When Ru(0001) with Ga in a quarter of its top layer is calculated with DFT (PBEsol) (remark: the added element's arrangement is assumed), the work function Φ is 4.93 eV. When the (5 5 -1)-oriented surface of NiAl (space group Pm-3m) (off-axis (110), non-reconstructed, step termination of second-lowest PBEsol energy at midpoint μ, min. coordination 7 at Ni, Al deficiency of 0.5 atoms/period after accounting for bulk and terraces) is calculated with RPBE on rescaled PBEsol geometries (remark: not checked against measurements), the work function Φ is 4.55 eV. When Cu(100) with a quarter monolayer of Cl is calculated with r²SCAN+rVV10 (remark: the added element's arrangement is assumed), the work function Φ is 4.94 eV. We ran r²SCAN+rVV10 on rescaled PBEsol geometries on the (734) surface of Mo (space group Im-3m) (unreconstructed, vicinal to (211)) (remark: not checked against measurements) and found that its work function Φ is 4.23 eV. Measurements on Mo (bcc, Im-3m) find a work function of 4.6 eV.